We ran MACE-MPA-0 (machine-learned potential) on Ca₄Co₂N₄NiPt [No. 69] and found that its vt (polycrystal) is 3.075 km s⁻¹ and its θD from the mean sound velocity is 410.2 K.
When sodium hexafluorotantalate [No. 132] is calculated with HSE, the calculated minimum direct band gap is 8.286 eV.
When BiI₂PTe₂ [No. 6] is calculated with r2SCAN+D3(BJ), the calculated band gap is 0.87 eV.
When HfCoZn [Cmcm] (+0.75% uniaxial strain along [100]) is calculated with r²SCAN, the calculated band gap is 0.00 eV.